SCAN gives Ti2GeC MAX phase in P63/mmc a longitudinal speed of sound of 7.58 km/s, a transverse speed of sound of 4.54 km/s and a Debye temperature of 633 K. In experiments on it, the Debye temperature is 728 K (211 MAX phase, from elastic constants).
vdW-DF-cx gives CoSb3 in Im-3 a longitudinal speed of sound of 4.78 km/s, a transverse speed of sound of 2.83 km/s and a Debye temperature of 328 K. Measurements on CoSb3 (Im-3) find a longitudinal speed of sound of 4.76 km/s (skutterudite, 298 K, 99% dense), a transverse speed of sound of 2.8 km/s (skutterudite, 298 K, 95% dense) and a Debye temperature of 307 K (skutterudite).